B3LYP-D4/C-PCM predicts that the In(OH)$_{2}$(H$_{2}$O)-AsH$_{2}$ cluster model of InAs at the first transition state of indium–arsenic bond scission by OH⁻ in water (no further explicit waters, etchant at 1 mol/L, hydrolysis; at this point: In-O forms and In-As breaks) has a In-As distance (bond to the leaving group) of 3.744 Å, a magnitude of the imaginary frequency of 55 cm-1, a In-O distance (forming bond) of 2.240 Å and an angle between the forming bond and the bond to the leaving group of 59 degrees.